First-principles data

Crystal  Case  Theory  Remark  Reaction energy of filling the O vacancy (negative if favourable) (from ½Cl2, charge 0 when empty and +1 when filled, Fermi level at the conduction band minimum) [eV]  Reaction energy of filling the O vacancy (negative if favourable) (from ½Cl2, charge +2 when empty and +1 when filled, Fermi level at the conduction band minimum) [eV]
Cl_O in a-InGaZnO4 (cooling rate 270 K/ps)  on a fourfold-coordinated O site with Ga (1.90, 2.04 Å) and In (2.12, 2.30 Å) neighbors in the defect-free host  DFT (r2SCAN)  a learned potential made the glass; not checked against measurements; one site in one model; includes a lasting rearrangement of the glass  -1.96  -0.56